First-principles data

| formula | symmetry | theory | result |
|---|---|---|---|
| SnGeVO6 | P4_2nm | r²SCAN+U | shear modulus 127 GPa; Young's modulus 323 GPa; Poisson ratio 0.28; density 6.02 g/cm³; hydrostatic bulk modulus 237 GPa; universal anisotropy index 1.0 |
| C28H18N4O2 | P-1 | r²SCAN+rVV10 | calculated least direct gap 1.48 eV |
| Y2Cu3Al9 | C2/c | r2SCAN | formation energy -0.31 eV/atom |
| LaTiTe3 | C2/m | HSE06 | calculated band gap 0.00 eV |